Simulation summary

formula	space group	method	remark	energy of mixing from CsPbBr3 and RbPbBr3 in the Pm-3m structure [meV/atom]
Cs3RbPb4Br12	Im-3m	PET-OMAD-S (machine-learned potential)	doubtful: the cell and its end members may not have kept one structure	-0.027